{"compound": "quartz (SiO2)", "space_group": "P3221, #154", "system": "(0001) face, 10.9 Å thin film", "method": "HSE06@PBE", "calculated band gap [eV]": 5.68, "experimental value": "bulk SiO2 (quartz, P3121): band gap = 9.0 eV (approximate)"}
{"compound": "Zr2CN(110) surface", "space_group": "P4/mmm, #123", "system": "4.6 Å thin film", "method": "DFT (LDA)", "calculated band gap [eV]": 0.00}